First-principles data

- ordered Sr0.5Ca0.5S (R-3m, rhombohedral), (10-10) in-plane biaxial strain of +2%: PET-MAD-S 1.6 (machine-learned potential) energy relative to the unstrained cell 7.003 meV/atom, mean in-plane stress, positive in tension 2.137 GPa
- TlSe-type In0.5Ga0.5Te, (110) in-plane biaxial strain of -1%: HSE06 energy relative to the unstrained cell 1.213 meV/atom, mean in-plane stress, positive in tension -0.560 GPa
- GeSi2 (P3m1, trigonal), +2.4% [0001] uniaxial strain, lateral dimensions fixed: MS1 energy relative to the unstrained cell 7.956 meV/atom, uniaxial stress, positive in tension 4.866 GPa
- AlSb (F-43m), +0.75% shear strain between [110] and [001]: r²SCAN energy relative to the unstrained cell 0.213 meV/atom, shear stress 0.310 GPa
- In4AlP4Sb (Imm2), +1.5% uniaxial strain along [010], other dimensions held: r2SCAN+rVV10 energy relative to the unstrained cell 2.170 meV/atom, uniaxial stress, positive in tension 1.762 GPa
- Al3CuNiPt (P3m1, trigonal), [1-100] axis strained uniaxially by -2.4%: EAM (force field) energy relative to the unstrained cell -3.311 meV/atom, uniaxial stress, positive in tension 1.099 GPa
- tetragonal rutile SnO2, (100) in-plane biaxial strain of +0.75%: PBEsol energy relative to the unstrained cell 1.014 meV/atom, mean in-plane stress, positive in tension 1.913 GPa
- Al3BP3As (Pmm2, orthorhombic), (001) in-plane biaxial strain of +0.5%: PBEsol energy relative to the unstrained cell 0.415 meV/atom, mean in-plane stress, positive in tension 0.738 GPa